Calculated properties

formula & system & method & remark & result \\
\hline
a-InGaZnO4 cooled at a rate of 270 × 10¹² K/s & Zn atom (bonded to 4 O; 3.38 Å from the defect) at an O vacancy holding one H (charge -1; as H on metal; the missing O was bonded to 2 In and 2 Ga; nearest metals Ga at 2.1 Å, In at 2.4 Å, Ga at 2.4 Å, In at 2.8 Å and In at 3.2 Å) & r²SCAN & such values missed their lab check; a learned potential made the glass; it may ionize in a larger cell; metals trap two of the electrons, and in HSE06 such forms are almost never as stable as charge +1; includes a lasting rearrangement of the glass & ⁶⁷Zn quadrupole coupling C_Q (eQV_zz/h) 16.4 MHz; quadrupolar asymmetry 0.25 \\
amorphous In-Ga-Zn oxide (In:Ga:Zn = 2:1:2) & Zn atom (bonded to 4 O at 1.85 to 2.04 Å), defect-free, quenched sample 4 & r²SCAN & such values missed their lab check; a learned potential made the glass & ⁶⁷Zn quadrupole coupling C_Q (eQV_zz/h) -24.6 MHz; quadrupolar asymmetry 0.37 \\
amorphous In-Ga-Zn oxide (In:Ga:Zn = 1:1:4) & Zn atom (bonded to 4 O; to 5 O without the defect; 2.37 Å from the defect) at an O vacancy holding one H (charge -1; as H on metal; the missing O was bonded to 1 In, 1 Ga and 2 Zn; nearest metals Zn at 1.6 Å, In at 1.6 Å, Zn at 2.1 Å, Zn at 2.4 Å and Ga at 2.9 Å) & HSE06 on r2SCAN geometries & such values missed their lab check; a learned potential made the glass; it may ionize in a larger cell; metals trap two of the electrons, and in HSE06 such forms are almost never as stable as charge +1 & ⁶⁷Zn quadrupole coupling C_Q (eQV_zz/h) 20.8 MHz \\
amorphous InGaZnO_x (In/Ga/Zn molar ratio 1/3/6) & Zn atom (bonded to 4 O at 1.93 to 2.06 Å), pristine, quenched model 3 & HSE06 on r2SCAN geometries & such values missed their lab check; a learned potential made the glass & ⁶⁷Zn quadrupole coupling C_Q (eQV_zz/h) 27.2 MHz \\
amorphous In-Ga-Zn oxide (In:Ga:Zn = 1:1:2) & Zn atom (bonded to 4 O; 2.94 Å from the defect) at interstitial H (charge +1; as a hydroxyl; nearest metals Zn at 2.5 Å, Zn at 2.6 Å, In at 2.8 Å, Zn at 2.8 Å and Zn at 2.9 Å) & LAK on r2SCAN geometries & such values missed their lab check; a learned potential made the glass & ⁶⁷Zn quadrupole coupling C_Q (eQV_zz/h) -17.6 MHz \\
amorphous InGaZnO_x (In/Ga/Zn molar ratio 4/2/3) & Zn atom (bonded to 4 O at 1.91 to 2.17 Å), pristine, quenched model 1 & LAK on r2SCAN geometries & such values missed their lab check; a learned potential made the glass & ⁶⁷Zn quadrupole coupling C_Q (eQV_zz/h) -21.0 MHz \\
a-InZnO (In:Zn = 1:3) & Zn atom (bonded to 4 O at 1.95 to 2.05 Å) (the higher in coupling of 2 such), pristine, quenched model 4 & LAK on r2SCAN geometries & such values missed their lab check; a learned potential made the glass & ⁶⁷Zn quadrupole coupling C_Q (eQV_zz/h) 19.1 MHz \\
amorphous Ga-Zn oxide (Ga:Zn = 1:5) & Zn atom (bonded to 4 O; 3.24 Å from the defect) at interstitial H (charge -1; as H on metal; nearest metals Zn at 1.6 Å, Zn at 1.7 Å, Zn at 2.2 Å, Zn at 2.8 Å and Zn at 3.2 Å) & LAK on r2SCAN geometries & such values missed their lab check; a learned potential made the glass; usually not the lowest form at this charge; includes a lasting rearrangement of the glass & ⁶⁷Zn quadrupole coupling C_Q (eQV_zz/h) -10.4 MHz \\
amorphous InGaZnO_x (In/Ga/Zn molar ratio 3/2/1) & Zn atom (bonded to 4 O; to 5 O without the defect; 3.18 Å from the defect) at an O vacancy holding two H (charge +2; as one H on metal and a hydroxyl; the missing O was bonded to 2 In and 1 Zn; nearest metals In at 1.9 Å, Zn at 2.3 Å, In at 2.6 Å, Ga at 2.9 Å and Ga at 3.3 Å) & HSE06 on r2SCAN geometries & such values missed their lab check; a learned potential made the glass & ⁶⁷Zn quadrupole coupling C_Q (eQV_zz/h) 12.4 MHz \\